FeF2 (P42/mnm) by GGA-PBEsol (remark: not the ground state) => magnetic moment 1.33 μB per atom [experimental value: FeF2 (amorphous): saturation moment per atom = 1.3 μB (film, approximate; saturated at high field, below 21 K, magnetization)]
Fe (I4/mmm), +4.5% [100]/[001] shear strain by GGA-PBE => magnetic moment 0.00 μB per atom [experimental value: Fe (bct, I4/mmm): saturation moment per atom = 2.2 μB (40 K, 0.8 nm film on MgO(001), Au capped, polarised neutron reflection)]